Computed values

crystal & symmetry & system & method & result \\
\hline
Mo$_2$CuNiAl$_8$ & P4/mmm & - & DFT (PBEsol) & electronic DOS in a window of about ±0.4 eV centered on the Fermi energy 0.197 states/eV per atom; modulus of rigidity (Hill average) 69.42 GPa; Hill-averaged Young's modulus 173.0 GPa; max. Γ phonon freq. (computed cell) 426.0 1/cm; energy of mixing ΔE$_{mix}$ (reference states: MoCuAl$_4$ and MoNiAl$_4$, both in space group I4/mmm) -14.91 meV per atom \\
TiPt3Si4 & Pm & Zn substituting for Si (site 2 of 4), 1 in 16 & WC & electronic DOS in a window of about ±0.4 eV centered on the Fermi energy 0.492 states/eV per atom \\
gray antimony (Sb) & - & H$_{i}$[0] center, 32-atom cell & vdW-DF-C09 & electronic DOS in a window of about ±0.4 eV centered on the Fermi energy 0.266 states/eV per atom \\
IrCo2Ni2Al5 & R3m & Sn substituting for Al (next to 4 Co and 4 Ni), 20% Sn & DFT (PBEsol) & electronic DOS in a window of about ±0.4 eV centered on the Fermi energy 0.566 states/eV per atom; spin polarization near the Fermi level -3.44 %; total spin moment m$_s$ of the cell 0.170 μB; maximum local spin moment 0.128 μB \\